Calculated properties

DFT (r2SCAN) predicts that Al₂FeRe [No. 129] has a net magnetization of 0.00 μB per atom. DFT (r2SCAN) predicts that Sr2MnRuO6 [P4/mcc] has a net magnetization of 0.10 μB per atom. r2SCAN+U gives Fe₂Ni₃LiO₈ [No. 166] a net magnetization of 0.00 μB per atom. DFT (r2SCAN) predicts that NiLi₂H₆ [No. 225] has a net magnetization of 0.00 μB per atom. r2SCAN+D4 predicts that YMoBr6 [P321] has a net magnetization of 0.00 μB per atom. DFT (r2SCAN) predicts that MnLu₂K₂O₅ [No. 160] has a net magnetization of 0.00 μB per atom. r2SCAN+rVV10 predicts that ScAlO₆H₆ [No. 4] has a net magnetization of 0.00 μB per atom. r2SCAN+U gives Mn₃SrO₄ [No. 47] a net magnetization of 0.00 μB per atom. DFT (r2SCAN) gives SnBa₂Na₂O₅ [No. 123] a net magnetization of 0.00 μB per atom. hybrid DFT (HSE06) predicts that In₂Mg₃Si₃O₁₂ [No. 230] has a net magnetization of 0.00 μB per atom. r2SCAN+U gives Mn7Al2O10 [C2] a net magnetization of 0.00 μB per atom. DFT-PBE predicts that antimony [No. 15] has a net magnetization of 0.00 μB per atom. PBE+D3 predicts that rhodium oxyhydroxide [No. 31] has a net magnetization of 0.00 μB per atom. DFT-PBE predicts that MnSbS₂Cl [No. 62] has a net magnetization of 0.00 μB per atom. r2SCAN+rVV10 gives CsLiHgS2 [Cmme] a net magnetization of 0.00 μB per atom. DFT (r2SCAN) gives TaNi3 [Pm-3m] a net magnetization of 0.20 μB per atom. DFT-PBE gives fluorite calcium fluoride a net magnetization of 0.00 μB per atom. DFT (r2SCAN) predicts that GaIrTh [No. 189] has a net magnetization of 0.00 μB per atom. DFT-PBE predicts that manganese(III) fluoride [No. 221] has a net magnetization of 1.00 μB per atom. DFT (r2SCAN) predicts that AgLaOSe [No. 166] has a net magnetization of 0.00 μB per atom. r2SCANh gives cubic Ca₃AsN a net magnetization of 0.00 μB per atom. HSE06+D3 predicts that Ba2IrO4 [I4/mmm] has a net magnetization of 0.00 μB per atom. DFT (r2SCAN) gives TiLiSbO₅ [No. 2] a net magnetization of 0.00 μB per atom. DFT (r2SCAN) predicts that Ta4V7Os2Ir3 [P1] has a net magnetization of 0.00 μB per atom.